DFT (PBEsol) run on Cr7Ga3 (C2/m), +1.5% uniaxial strain along [010] (remark: doubtful) finished: longest Cr bond length in the first coordination shell = 3.123 angstrom, average strain perpendicular to the loading direction = -0.381 %
DFT (r2SCAN) run on Ta6CrMo5 (Immm), +3% equibiaxial strain in (010) finished: longest Cr bond length in the first coordination shell = 2.791 angstrom, (010) out-of-plane strain = -2.293 %
DFT (r2SCAN) run on CrCo (Pnma) finished: longest Cr bond length in the first coordination shell = 2.522 angstrom
DFT (r2SCAN) run on CrFeH (Pmma), -0.75% biaxial strain in the (100) plane finished: longest Cr bond length in the first coordination shell = 1.850 angstrom, (100) out-of-plane strain = 0.455 %
DFT (r2SCAN) run on IrCr2SbO8 (Cmmm) (remark: doubtful) finished: longest Cr bond length in the first coordination shell = 1.977 angstrom
DFT (PBEsol) run on WCrNi6 (Pmm2), +2% uniaxial strain along [010] finished: longest Cr bond length in the first coordination shell = 2.524 angstrom, average strain perpendicular to the loading direction = -0.539 %
DFT (r2SCAN) run on Ta11Cr (Cmmm) finished: longest Cr bond length in the first coordination shell = 2.797 angstrom
DFT (PBEsol) run on CrFeIr2 (Pmmm), +1% equibiaxial strain in (001) (remark: doubtful) finished: longest Cr bond length in the first coordination shell = 2.676 angstrom, (001) out-of-plane strain = -0.431 %
r²SCAN+rVV10 run on AgCrP2S6 (P2/c), [001] axis strained uniaxially by +1.2% (remark: not the ground state) finished: longest Cr bond length in the first coordination shell = 2.455 angstrom, average strain perpendicular to the loading direction = -0.265 %
DFT (r2SCAN) run on NbMoCr3C2 (Cm), +2% uniaxial strain along [001] finished: longest Cr bond length in the first coordination shell = 2.343 angstrom, average strain perpendicular to the loading direction = -0.636 %
DFT (r2SCAN) run on Cr3WTi2C6 (C2/m), -3% uniaxial strain along [010] finished: longest Cr bond length in the first coordination shell = 2.123 angstrom, average strain perpendicular to the loading direction = 0.738 %
r²SCAN+rVV10 run on Cr2OSBr2 (Pmmn), at 1.5 GPa finished: longest Cr bond length in the first coordination shell = 2.487 angstrom, volume change = -4.502 %
rev-vdW-DF2 run on CrPTe3 (C2/m), +2% equibiaxial strain in (001) finished: longest Cr bond length in the first coordination shell = 2.732 angstrom, (001) out-of-plane strain = -2.082 %
DFT (PBEsol) run on TiVCr2N4 (Pmm2), at 3 GPa (remark: doubtful) finished: longest Cr bond length in the first coordination shell = 2.054 angstrom, volume change = -1.047 %
DFT (r2SCAN) run on Cr2Ir (Cmcm), -3% biaxial strain in the (001) plane finished: longest Cr bond length in the first coordination shell = 2.637 angstrom, (001) out-of-plane strain = 3.824 %
r²SCAN+D3(BJ) run on CrIrTe (Cmcm), at 2 GPa finished: longest Cr bond length in the first coordination shell = 2.752 angstrom, volume change = -3.668 %